Computed values

Ti₂VPtN (No. 123) by PET-OMAD-S (machine-learned potential) => single-crystal elastic constant C44 63.97 GPa, VRH Poisson's ratio 0.317, aggregate compressional wave velocity V_P 5.963 km/s, transverse wave speed c_T in a polycrystalline solid 3.089 km/s, Debye temperature Θ_D from the average sound velocity 440.8 K
Sc2AlBN4 (Pm) by LDA => average electron effective mass 1.24 m0
Ti₅W (No. 38) by PET-OMat-S (machine-learned potential) => lowest zone-center optical phonon frequency (negative if imaginary) 47.37 1/cm
Hg₃Al₂Se₆ (No. 146) by PBEsol0 => calculated band-gap energy 2.0 eV
TiCuSiP (No. 129), lattice parameters set to ZrCuSiP values by r2SCAN => calculated band-gap energy 0.0 eV
NiCu₂Sn₄ (No. 12) by r2SCAN => Debye temperature Θ_D from the average sound velocity 280.3 K
VMo₃Se₆Te₂ (No. 156) by r2SCAN+D3(BJ) => E_f -0.6 eV per atom
EuAgTeF (No. 129), -3% uniaxial strain parallel to [110] by HSE06 => maximum site-projected spin moment 6.721 μB
SbB₃N₄ (No. 38) by HSE06 => DOS within ~0.2 eV of E_F 0.049 states/eV per atom
ScMn₂Ga₄ (No. 139) by AM05 => calculated band-gap energy 0.0 eV
NaAuCl₄ (No. 15) by LDA => average electron effective mass 1.40 m0
ordered Zr₂PtZn₀.₇₅Hg₀.₂₅ (No. 71), +3% biaxial strain parallel to (001) by r2SCAN => volume 19 Å3/atom